Simulation summary

reaction Ir(MeCp)(cod)* → Ir(cod)* + (MeCp)* on Ir(111) precovered with 5.6 NH per nm², 1.61 nm² cell, cod: 1,5-cyclooctadiene
functional: rev-vdW-DF2
remark: this method missed its lab check on clean surfaces' barriers; the layer has a lower arrangement that the search missed; the search may have missed a lower arrangement of the layer; DFT didn't follow the whole path; it binds differently on the clean surface; the clean surface's value is doubtful
energy of the transition state less that on the clean surface, both relative to the gas: 1.25 eV

dissociation of adsorbed SiH3Cl into SiH2Cl* and H* on Si-terminated MoSi2(112) (tetragonal phase) bearing 1.8 C6H6 per nm², 1.65 nm² of surface per periodic cell
functional: RPBE//rev-vdW-DF2
remark: DFT didn't follow the whole path; the clean surface's cell may differ in width
energy of the transition state less that on the clean surface, both relative to the gas: 0.21 eV

reaction CH3CH2OH* → CH2CH2OH* + H* on Ru(0001) precovered with 2.9 TMM per nm², 1.02 nm² cell, tmm: trimethylenemethane
functional: rev-vdW-DF2
remark: this method missed its lab check on clean surfaces' barriers; it binds differently on the clean surface
energy of the transition state less that on the clean surface, both relative to the gas: 1.25 eV

reaction Ni(iPr-dad)2* → Ni(iPr-dad)* + iPr-dad* on Ni/Si-terminated NiSi(111) precovered with 2.6 Si per nm², 1.54 nm² cell, iPr-dad: 1,4-diisopropyl-1,4-diazabutadiene
functional: optB88-vdW//rev-vdW-DF2
remark: the same calculation in rev-vdW-DF2 missed its lab check on clean surfaces' barriers; the saddle has no imaginary mode on a rigid slab; the surface itself rearranges; the clean surface's value is doubtful; DFT didn't follow the whole path; it binds differently on the clean surface
energy of the transition state less that on the clean surface, both relative to the gas: 0.18 eV

the reaction RhF6* → RhF5* + F* on Si-terminated MnP-type RhSi(011) (axes b < a < c) precovered with 12.6 H per nm², 1.58 nm² cell
functional: rev-vdW-DF2
remark: this method missed its lab check on clean surfaces' barriers
energy of the transition state less that on the clean surface, both relative to the gas: 0.92 eV

the reaction Al(CH3)3* → Al(CH3)2* + CH3* on Rh(111) precovered with 1.3 hfac per nm², 1.57 nm² cell, hfac: hexafluoroacetylacetonate
functional: rev-vdW-DF2
remark: this method missed its lab check on clean surfaces' barriers; the clean surface's cell may differ in width
energy of the transition state less that on the clean surface, both relative to the gas: -0.04 eV

the reaction AlH3(N(CH3)3)* → AlH3* + N(CH3)3* on Al/Ni-terminated NiAl(110) precovered with 1.2 iPr-amd per nm², 1.64 nm² cell, iPr-amd: N,N'-diisopropylacetamidinate
functional: optB88-vdW//rev-vdW-DF2
remark: the same calculation in rev-vdW-DF2 missed its lab check on clean surfaces' barriers; only an estimate, as no saddle converged; the clean surface's cell may differ in width; the clean surface's value is doubtful
energy of the transition state less that on the clean surface, both relative to the gas: 0.17 eV

reaction Al(C2H5)3* → Al(C2H5)2* + C2H5* on Al-terminated γ-TiAl(110) precovered with 6.6 I per nm², 1.37 nm² of surface per periodic cell
functional: rev-vdW-DF2
remark: this method missed its lab check on clean surfaces' barriers; the surface itself rearranges; may include a further rebuilding of the surface; only an estimate, as no saddle converged; it binds differently on the clean surface
energy of the transition state less that on the clean surface, both relative to the gas: 1.78 eV

HCOOH* → HCO* + OH* on (CH3)3CN-precovered Mo(110) (2.9 (CH3)3CN/nm²), 1.75 nm² of surface per periodic cell
functional: rev-vdW-DF2
remark: this method missed its lab check on clean surfaces' barriers; the clean surface's cell may differ in width
energy of the transition state less that on the clean surface, both relative to the gas: 0.49 eV

reaction Si3H8* → SiH3SiH2SiH2* + H* on Si-terminated IrSi(011) (axes b < a < c) precovered with 8.9 Cl per nm², 1.57 nm² of surface per periodic cell
functional: RPBE//rev-vdW-DF2
remark: the saddle has no imaginary mode on a rigid slab; DFT didn't follow the whole path; it binds differently on the clean surface; the clean surface's value is doubtful
energy of the transition state less that on the clean surface, both relative to the gas: 1.01 eV

reaction SiH4* + Cl* → SiH3* + HCl* on Ru/Si-terminated CsCl-type RuSi(110) precovered with 7.2 Cl per nm², 0.97 nm² of surface per periodic cell
functional: r2SCAN+rVV10//rev-vdW-DF2
remark: the same calculation in rev-vdW-DF2 missed its lab check on clean surfaces' barriers; the surface itself rearranges; the layer rearranges into a higher form than its reference, and a lower one may exist; it binds differently on the clean surface; the clean surface's value is doubtful
energy of the transition state less that on the clean surface, both relative to the gas: 1.30 eV

surface reaction Ti(CH3)Cl3* → Ti(CH2)Cl3* + H* on the silicon-terminated (111) face of C54-phase TiSi2 at an initial CH3 coverage of 8.8 per nm², 1.36 nm² of surface per periodic cell
functional: rev-vdW-DF2
remark: this method missed its lab check on clean surfaces' barriers; the surface itself rearranges; the layer rearranges into a higher form than its reference, and a lower one may exist; may include a further rebuilding of the surface; the clean surface was searched harder than the layer; it binds differently on the clean surface
energy of the transition state less that on the clean surface, both relative to the gas: 1.84 eV

elementary step SiH3CH3* → SiH2CH3* + H* on the Si-precovered (15.8 per nm²) Si-terminated PtSi(011) surface, axes b < a < c, 1.58 nm² of surface per periodic cell
functional: RPBE//rev-vdW-DF2
remark: the surface itself rearranges; the search may have missed a lower arrangement of the layer; it binds differently on the clean surface
energy of the transition state less that on the clean surface, both relative to the gas: 0.45 eV

reaction TiCpCl3* → Ti(cyclo[CCHCHCHCH])Cl3* + H* on Al-terminated Al3Ti(110) precovered with 17.1 H per nm², 1.4 nm² of surface per periodic cell
functional: optB88-vdW//rev-vdW-DF2
remark: the same calculation in rev-vdW-DF2 missed its lab check on clean surfaces' barriers; the surface itself rearranges; the layer rearranges into a higher form than its reference, and a lower one may exist; the search may have missed a lower arrangement of the layer
energy of the transition state less that on the clean surface, both relative to the gas: -0.09 eV

SiH4* dissociation to SiH3* + H* on the Co/Si termination of CoSi(100), EtCp-precovered at 1.9 nm⁻², 1.56 nm² of surface per periodic cell
functional: r2SCAN+rVV10//rev-vdW-DF2
remark: the same calculation in rev-vdW-DF2 missed its lab check on clean surfaces' barriers; the saddle has no imaginary mode on a rigid slab; the saddle is mainly another motion than the bond's breaking; the slab's lower magnetic state isn't used; the clean surface's value is doubtful; the clean surface's cell may differ in width
energy of the transition state less that on the clean surface, both relative to the gas: -0.10 eV

reaction CO2* → CO* + O* on Ni-terminated δ-Ni2Si(100) (axes b < a < c) precovered with 5.7 CO per nm², 1.05 nm² of surface per periodic cell
functional: RPBE//rev-vdW-DF2
remark: the layer rearranges into a higher form than its reference, and a lower one may exist; it binds differently on the clean surface
energy of the transition state less that on the clean surface, both relative to the gas: 0.41 eV